DFT results

crystal & space group & method & formation energy [eV per atom] \\
\hline
EuSn(BO3)2 & R-3 & r²SCAN & -2.6 \\
Na4CuAuBi2 & C2/m & r2SCAN+rVV10 & -0.3 \\